DFT results

Crystal  Symmetry  Case  Theory  Remark  Result
PdNi4S8(001)  F-43m, cubic  14.2 Å film  TASK  -  WF 5.40 eV
MnRhP(001)  Pnma, orthorhombic  14.0 Å film  HSE06  -  electronic density of states near the Fermi level (within about 0.2 eV) 0.261 states/eV per atom; spin polarisation of the electronic states near the Fermi level -6.45 %; highest spin magnetic moment among all atomic sites 4.075 Bohr magnetons
In5Al(100)  Cmmm, orthorhombic  10.1 Å film  HSEsol  doubtful: it includes the strain energy of another functional's geometry  surface energy per unit area 0.42 J/m2
V2Ru  I4/mmm  -  r2SCAN+rVV10  -  electronic density of states near the Fermi level (within about 0.4 eV) 0.742 states/eV per atom
double perovskite strontium copper tungstate(100)  -  10.7 Å film  HSE06  -  calculated VBM–CBM gap 2.09 eV
RhIn2  P-62m  (10-10) surface, 6.4 Å film  GGA-PBEsol  -  WF 4.41 eV
CaMg2Rh  Pnma, orthorhombic  In incorporated on the Mg sublattice, 1 in 16  GGA-PBEsol  -  a-axis length 7.781 Å; cell length b 7.848 Å; cell length c 5.608 Å; mean dopant–neighbour distance over the 12 closest atoms 3.115 Å; ΔV_atom/V_atom 0.105 %
MoCo2Al  Fm-3m  (110) surface, 4.1 Å film  r²SCAN  doubtful  electronic density of states near the Fermi level (within about 0.2 eV) 0.552 states/eV per atom
Ba3Au2In7  R-3m, rhombohedral  -  r2SCAN+D3(BJ)-ATM+SOC  -  electronic density of states near the Fermi level (within about 0.4 eV) 0.466 states/eV per atom
NaTaN2(110)  I-42d, tetragonal  11.3 Å film  HISS  -  calculated VBM–CBM gap 2.37 eV
Hg3Se2Cl2  I213, cubic  P incorporated on the Se sublattice, 1 in 8  r²SCAN  -  net spin magnetization integrated over the cell 0.998 Bohr magnetons; highest spin magnetic moment among all atomic sites 0.294 Bohr magnetons
TiOsRuSi  F-43m, cubic  B incorporated on the Si sublattice, 1 in 8  LDA  -  calculated energy of the lowest unoccupied state relative to the highest occupied state 0.000 eV
MgCN2 (magnesium carbodiimide)  P63/mmc, hexagonal  (11-20)-oriented surface, 4.9 Å film  SCAN+rVV10  doubtful: it includes the strain energy of another functional's geometry  surface energy per unit area 1.02 J/m2
InHBr  C2/m, monoclinic  -  rev-vdW-DF2  -  calculated Eg^dir 2.005 eV
Zr3Zn4In2  C2/m  -  HSE06  -  electronic density of states near the Fermi level (within about 0.2 eV) 0.339 states/eV per atom
RuO2 (ruthenia)  C2/m, monoclinic  (100)-oriented surface, 20.7 Å film  rev-vdW-DF2  doubtful: it includes the strain energy of another functional's geometry  surface energy per unit area 1.31 J/m2
Ca3Au8Si3  P-1, triclinic  Ag incorporated on the Au sublattice (site 4 of 4), 1 in 16  OFR2  -  electronic density of states near the Fermi level (within about 0.4 eV) 0.360 states/eV per atom
Sc8Se7N  Fmmm, orthorhombic  close pair  HSEsol  doubtful: it includes the strain energy of another functional's geometry  pair interaction energy E_int (negative values indicate attraction) -0.008 eV
Co2Cu5Al  R-3m, rhombohedral  -  SevenNet-l3i5 (machine-learned potential)  -  formation energy per atom 0.03 eV/atom
ordered Cd0.2Hg0.8S0.2Se0.8  I-4m2, tetragonal  -  Stillinger-Weber (force field)  without LO-TO splitting  highest Γ-point phonon frequency 336 1/cm
cubic dimagnesium germanide  -  Ag incorporated on the Mg sublattice, 1 in 16  r²SCAN  doubtful: the moment doesn't fit the electron count, so bands are partly filled on this k-mesh  net spin magnetization integrated over the cell 0.775 Bohr magnetons; highest spin magnetic moment among all atomic sites 0.060 Bohr magnetons
SrLaIn  -  slab cut parallel to the (10-10) plane, about 10 Å thick  HSE06  -  calculated VBM–CBM gap 0.00 eV
Sr5PtAg2  C2/c, monoclinic  Cd incorporated on the Ag sublattice, 12.5% Cd  HSE06  -  electronic density of states near the Fermi level (within about 0.4 eV) 0.527 states/eV per atom
ordered Cd0.5Zn0.5O(010)  Pna21, orthorhombic  3.4 Å film  GGA-PBEsol  doubtful: this method may have relaxed the cell to another structure than the given one  valence band maximum below the vacuum level 6.12 eV